Simulation summary

Ti5N6 (Cmmm, orthorhombic) was studied in r2SCAN, where its bulk modulus B0 equals 264 GPa.

The (101) surface of Mg3HfO2(BO3)2 (P21/c) was studied in r2SCAN+rVV10, where its ionization potential (IP) equals 6.14 eV.

Within r2SCAN, Au2InAl2Sn (P-4m2, tetragonal) is found to have a magnetic moment of 0.00 μ_B/atom.

Within r2SCANh, Ca7Ga16CrSe16S16 (P2) is found to have an atomic volume of 23.9 Å^3/atom.